HISS gives an In dangling bond with two P and one O back bonds near the interface between HfO₂ and In-terminated InP(001) (0.9 Å into the InP from interface 2, the lower cation-terminated (001) face of InP against HfO2, total charge +1, reaction: In-H + H in a bond of the channel → bare In + H2) (remark: one path at one site in one model; the bonds that change differ from those named; not checked against measurements) a saddle-point energy referenced to the lone neutral dangling bond, a free H₂ molecule and a hole at the InP VBM of -0.46 eV.